With r²SCAN+rVV10, we obtain for triclinic C$_{11}$H$_{12}$Cl$_{2}$N$_{6}$O (space group No. 2) an electrons per atom (filled shells, N 2p) of 3.8, a band centre from the valence band top (filled shells, N 2p) of -4.70 eV, an electrons per atom (filled shells, Cl 3p) of 5.0 and a band centre from the valence band top (filled shells, Cl 3p) of -3.31 eV.